DFT results

- W6PCl17 (Imm2, No. 44), neutral W vacancy (V_{W}) (8-fold site), 24-atom supercell, elemental reference states: r2SCAN+D3(BJ) formation energy 2.50 eV
- Ti4FeZn (110) (P4/mmm, No. 123), 8.3 Å thin film: DFT-PBEsol DOS near EF (about ±0.2 eV) 1.075 states/eV per atom, spin polarisation of the electronic states near the Fermi level 18.77 %, max. atomic spin moment ms 0.495 μB
- Sc2SeS (11-20) (R3m, No. 160), 9.1 Å thin film: DFT-HSE06 workfunction 3.16 eV
- Ti2Ir3Sn2 (11-20) (R3m, No. 160), 8.8 Å thin film: optB88-vdW DOS near EF (about ±0.2 eV) 0.534 states/eV per atom
- Ba4SbS2 (Cmcm): DFT-PBEsol (remark: without LO-TO splitting) highest optical phonon frequency at Γ 208 cm-1
- HfAuCuIn (F-43m, No. 216): PET-OMAD-S (machine-learned potential) ΔEf -0.29 eV per atom
- SrPS3 (P2_1/c, No. 14), Sn atom occupying a P lattice site (Sn_{P}), with 25% tin: AM05 total spin moment per cell 0.997 μB, max. atomic spin moment ms 0.189 μB
- PtNb2S4Se2 (C2/m): DFT (LDA) DOS near EF (about ±0.4 eV) 0.183 states/eV per atom